PET-OMAD-S (machine-learned potential) run on InGa2Sb3 (Imm2) finished: Debye temperature from elastic wave velocities = 212.9 K